We ran hybrid DFT (HSE06) on oxygen vacancy with incorporated fluorine near the interface between amorphous ZrO2 and the amorphous Al2O3 beneath it (z = 1.9 Å into amorphous Al2O3, with z = 0 at interface 1) (remark: one site in one model) and found that its M_tot (spin) for charge state +1 is 0.00 μ_B, its d_min of the F atom (bond to Al, q = +1) is 1.752 angstrom and its IAO partial charge on F (charge state +1) is -0.48 e.

We ran HISS on an O vacancy with 2 Al in place of 2 Hf beside it near the interface of amorphous HfO2 on amorphous In2O3 (2.0 Å into the amorphous HfO2 from interface 1) (remark: one site in one model; shallow levels aren't counted; the defect moves or rebonds away from this site; a nearby site is lower; a lower state of another sort isn't counted; includes a wider rearrangement of the stack) and found that its stable defect charge at EF − EV = 0, with EV that of a-In2O3 is 2 e and its stable charge state with the Fermi level at the conduction band minimum of a-In2O3 is 0.00 e.

When ZrBr4/SiH2Cl2 thermal ALD of ZrSi2 on the Si-terminated ZrSi2(021) surface (axes c < a < b) (doses: 10 Pa for 2 s then 100 Pa for 10 s, with 5 s purges) is calculated with a mean-field microkinetic model on r²SCAN+rVV10//rev-vdW-DF2 (worse than guessing on published processes) (remark: this model missed its lab check; some by-products' volatility is assumed; no growth of ZrSi2; that may be false, as this functional puts deposition too far uphill), the net Si gain per ALD cycle at a substrate temperature of 300 °C is 0.0057 atoms/nm² and the net Zr gain per ALD cycle at a substrate temperature of 300 °C is 0.00 atoms/nm².

We ran hybrid DFT (HSE06) on the nitrogen-aluminum pair (NO–AlZr) in monoclinic ZrO2 (charge +1, spin 1/2, on the O site with 3 Zr at a mean 2.09 Å, about C1 symmetry, nucleus: Zr with 6 O at 2.03 to 2.30 Å and 1 N at 2.24 Å, 2.24 Å from the atom with the most spin) (remark: this charge is never the stable one) and found that its CQ(⁹¹Zr) is -50.7 MHz, its nuclear quadrupole coupling asymmetry η is 0.34, its net unpaired spin inside the atomic Voronoi polyhedron is -0.012 electrons, its local s-channel spin population (PAW-sphere projection) is -0.002 electrons, its p-projected spin magnetization within the atom's PAW sphere is -0.001 electrons and its d-orbital spin population in the atom's PAW sphere is -0.009 electrons.